Simulation summary

According to DFT (LDA), rhombohedral Ca2LaAl9 in R-3m has an atomic volume of 19.7 Å³/atom.

According to AM05, orthorhombic Ta2Mn2Ir3Rh in Fmmm (remark: doubtful: it includes the strain energy of another functional's geometry) has an E_form of -0.41 eV per atom.

At the DFT-PBEsol level, tetragonal RuCoNiAl3 in P4mm (biaxially strained by +1% in the (001) plane) shows a bulk resistivity at room temperature of 10.2 μΩ·cm.

According to DFT-r2SCAN, cubic MgPtCu4 in F-43m has an EPC constant λ of 0.262 and a 300 K electron mean free path of 11.00 nm.